DFT results

r²SCAN gives YCo3B2 (P6/mmm) (non-spin-polarized) an enthalpy of formation of -0.39 eV atom⁻¹.
r²SCAN gives G-phase Zr6Ni16Ge7 an enthalpy of formation of -0.60 eV atom⁻¹.
HSE06 predicts that BaCaAgIO6 (Pc) has an enthalpy of formation of -1.45 eV atom⁻¹.
r2SCAN+rVV10 predicts that ordered Sc2Se2.5S0.5 (F222) has an enthalpy of formation of -2.01 eV atom⁻¹.
r2SCAN+rVV10 predicts that ordered In0.5Al0.5N (P1) has an enthalpy of formation of -0.87 eV atom⁻¹.
r²SCAN gives MnFeAs2 (C2/m) an enthalpy of formation of -0.23 eV atom⁻¹.
r2SCAN+rVV10 predicts that Cd4MnTeSe4 (I-4) has an enthalpy of formation of -0.71 eV atom⁻¹.
r²SCAN gives LaNiGe2 (Cmcm) an enthalpy of formation of -0.81 eV atom⁻¹.
r²SCAN predicts that In2Si4O9 (P6_3/m) has an enthalpy of formation of -2.48 eV atom⁻¹.
r²SCAN predicts that PtB (P63/mmc) has an enthalpy of formation of 0.06 eV atom⁻¹.
r²SCAN gives Tm2BeO4 (Pnma) an enthalpy of formation of -3.68 eV atom⁻¹.
r²SCAN gives CsRh6Al4Te2 (P4/mmm) an enthalpy of formation of -0.94 eV atom⁻¹.